Calculated properties

| compound | system | theory | remark | result |
|---|---|---|---|---|
| a-SiO2 functionalized with OH at 4.1 groups/nm² | Si atom (in a molecule with no bond to the surface; bonded to 3 O and C) of intact adsorbed SiPh(OMe)3, θ = 0.69 nm⁻² | PBEsol ΔSCF on r2SCAN+rVV10 geometries | its lab check passed, but had no case like this; one small patch, and a learned potential made the glass; the surface is metastable, as it has a lower form | Si 2p3/2 XPS peak position on a binding-energy scale zeroed at the adsorbate-free surface's vacuum level and calibrated with one measured line 107.37 eV; EB(Si 2p3/2) − EB(substrate Si 2p3/2) -1.21 eV |
| H-terminated Si0.5Ge0.5(100)-(2×1) (one H per dimer atom) | surface Si atom (bonded to H, Si and Ge, and to C of the adsorbate; level with the adsorbate-free surface's top heavy atom) beside reacted GaMe3 (split into C2H6Ga (on Ge) and CH3 (on Si)), θ = 0.82 nm⁻² | r2SCAN ΔSCF on r2SCAN+rVV10 geometries | its lab check passed, but had no case like this; one random arrangement of the alloy; other products may be lower | Si 2p3/2 XPS peak position on a binding-energy scale zeroed at the adsorbate-free surface's vacuum level and calibrated with one measured line 104.42 eV; EB(Si 2p3/2) − EB(substrate Si 2p3/2) 0.46 eV; initial-state contribution to the Si 2p3/2 core-level shift relative to the substrate peak -0.02 eV; screening component of the substrate-referenced silicon 2p3/2 binding-energy shift 0.48 eV |
| bare Pnma-NiSi(010) (shortest cell edge along b) | surface Si atom (bonded to 4 Ni and Si, and to Si of the adsorbate; 0.1 Å above the adsorbate-free surface's top heavy atom) beside intact adsorbed SiH3Cl, θ = 0.89 nm⁻² | RPBE ΔSCF on r2SCAN+rVV10 geometries | its lab check passed, but had no case like this; the thin slab distorts; the surface is metastable, as it has a lower form; partly dissociated, with a bond stretched by over 18%; at best metastable, as a reacted form is lower | Si 2p3/2 BE (vs. EF, one-point calibration to experiment) 99.22 eV; EB(Si 2p3/2) − EB(substrate Si 2p3/2) -0.45 eV |
| gaseous trichlorosilane (SiHCl3) | Si atom (bonded to H and 3 Cl), isolated molecule | PBEsol ΔSCF on r2SCAN+rVV10 geometries | - | silicon 2p3/2 ionisation energy referred to the vacuum level and calibrated against one measured line 109.38 eV; ΔBE(Si 2p3/2) vs. gas-phase SiH4 (reference Si bonded to 4 H) 2.28 eV |
| bare C54-TiSi2(001) | surface Si atom (bonded to 2 Si and 3 Ti, and to N of the adsorbate; 0.1 Å below the adsorbate-free surface's top heavy atom; one of 2 alike) beside adsorbed atomic N, coverage 0.64 per nm² | RPBE ΔSCF on r2SCAN+rVV10 geometries | its lab check passed, but had no case like this; the thin slab distorts; the surface is metastable, as it has a lower form | Si 2p3/2 BE (vs. EF, one-point calibration to experiment) 99.59 eV; EB(Si 2p3/2) − EB(substrate Si 2p3/2) 0.51 eV |
| a-Al2O3 functionalized with OH at 7.2 groups/nm² | Si atom (in C2H6ClSi; bonded to 2 C and Cl, and to O of the surface) of reacted SiMe2Cl2 (split into C2H6ClSi (on O) and Cl (with no bond to the surface)), θ = 0.90 nm⁻² | HSE06 ΔSCF on r2SCAN+rVV10 geometries | its lab check passed, but had no case like this; one small patch, and a learned potential made the glass; the surface is metastable, as it has a lower form; other products may be lower | Si 2p3/2 XPS peak position on a binding-energy scale zeroed at the adsorbate-free surface's vacuum level and calibrated with one measured line 107.26 eV |
| unpassivated silicon (100) in the p(2×2) tilted-dimer structure | surface Si atom (bonded to 3 Si, and to Si of the adsorbate; 0.2 Å below the adsorbate-free surface's top heavy atom) beside reacted SiMe3F (split into C3H9Si (on Si) and F (on Si)), θ = 0.85 nm⁻² | PBEsol ΔSCF on r2SCAN+rVV10 geometries | its lab check passed, but had no case like this; other products may be lower | Si 2p3/2 XPS peak position on a binding-energy scale zeroed at the adsorbate-free surface's vacuum level and calibrated with one measured line 104.25 eV; EB(Si 2p3/2) − EB(substrate Si 2p3/2) -0.09 eV |
| adsorbate-free CoSi2(111) cut to expose an intact Si-Co-Si sandwich layer | surface Si atom (bonded to 3 Co and Si, and to C of the adsorbate; level with the adsorbate-free surface's top heavy atom) beside intact adsorbed MgCp2, θ = 0.91 nm⁻² | RPBE ΔSCF on r2SCAN+rVV10 geometries | its lab check passed, but had no case like this; partly dissociated, with a bond stretched by over 18% | Si 2p3/2 BE (vs. EF, one-point calibration to experiment) 99.38 eV; EB(Si 2p3/2) − EB(substrate Si 2p3/2) -0.11 eV |
| a-InGaZnO4 functionalized with OH at 6.9 groups/nm² | Si atom (bonded to 2 H and 2 I, and to O of the surface) of intact adsorbed SiH2I2, θ = 0.86 nm⁻² | r2SCAN ΔSCF on r2SCAN+rVV10 geometries | its lab check passed, but had no case like this; one small patch, and a learned potential made the glass; the surface is metastable, as it has a lower form; at best metastable, as a reacted form is lower | Si 2p3/2 XPS peak position on a binding-energy scale zeroed at the adsorbate-free surface's vacuum level and calibrated with one measured line 107.01 eV |
| bare (110)-oriented molybdenum surface | Si atom (bonded to 3 H, and to 3 Mo of the surface) of intact adsorbed Si2H6, θ = 0.89 nm⁻² | RPBE ΔSCF on r2SCAN+rVV10 geometries | its lab check passed, but had no case like this; partly dissociated, with a bond stretched by over 18%; at best metastable, as a reacted form is lower | Si 2p3/2 BE (vs. EF, one-point calibration to experiment) 99.89 eV |
| bare β-Si3N4 (0001) surface | Si atom (in C3H8Si; bonded to 3 C, and to N of the surface) of reacted SiMe3Cl (split into C3H8Si (on N and Si), H (on N) and Cl (on Si)), θ = 0.67 nm⁻² | PBEsol ΔSCF on r2SCAN+rVV10 geometries | its lab check passed, but had no case like this; the surface is metastable, as it has a lower form; other products may be lower | Si 2p3/2 XPS peak position on a binding-energy scale zeroed at the adsorbate-free surface's vacuum level and calibrated with one measured line 106.13 eV; EB(Si 2p3/2) − EB(substrate Si 2p3/2) -0.59 eV |
| Ru(0001) slab with an ordered (2×2) overlayer of O adatoms in threefold hcp positions (¼ monolayer) | Si atom (bonded to 2 C and 2 Cl) of intact adsorbed SiMe2Cl2, θ = 0.99 nm⁻² | PBEsol ΔSCF on r2SCAN+rVV10 geometries | its lab check passed, but had no case like this; at best metastable, as a reacted form is lower | Si 2p3/2 BE (vs. EF, one-point calibration to experiment) 101.78 eV |
| MgO(100) (clean surface) | Si atom (in C3H9Si; bonded to 3 C, and to O of the surface) of reacted SiMe3Cl (split into C3H9Si (on O) and Cl (on Mg)), θ = 0.71 nm⁻² | PBEsol ΔSCF on r2SCAN+rVV10 geometries | its lab check passed, but had no case like this; other products may be lower | Si 2p3/2 XPS peak position on a binding-energy scale zeroed at the adsorbate-free surface's vacuum level and calibrated with one measured line 105.51 eV |
| bare (100)-oriented copper surface | Si atom (in SiH2; bonded to 2 H, and to 4 Cu of the surface) of reacted SiH4 (split into SiH2 (on Cu) and 2 × H (on Cu)), θ = 0.99 nm⁻² | RPBE ΔSCF on r2SCAN+rVV10 geometries | its lab check passed, but had no case like this; other products may be lower | Si 2p3/2 BE (vs. EF, one-point calibration to experiment) 100.09 eV |